Computed values

GaN, N on the Ga site, spin-1 center in the -2 charge state, symmetry close to C1
functional: DFT-HSE06
remark: such values missed their lab check; the state is in doubt; the ground state is unsure; not corrected for spin contamination
spin-spin dipolar zero-field splitting parameter D: 22215 MHz
unsigned ZFS E value (electron spin dipolar term only): 703 MHz